Computed values

| crystal | system | theory | remark | forward reaction barrier from the adsorbed state [eV] | ΔE_TS with reactants at infinite separation as reference [eV] | reverse barrier [eV] | max(E_j − E_i) over all states i and later states j of the reaction path [eV] |
|---|---|---|---|---|---|---|---|
| clean Si(001)-(2×1) surface | reaction GeH4(g) → GeH3* + H* (dissociative adsorption; GeH3 goes to the Ge atom and H to the Si atom) at neighbouring atoms of two dimers in one row (bare Si and bare Ge), 2.36 nm² surface cell | r²SCAN+rVV10 | this method missed its lab check on barriers; a state with two lone dangling bonds may have a lower, spin-polarized form | 0.52 | 0.06 | 2.01 | 0.52 |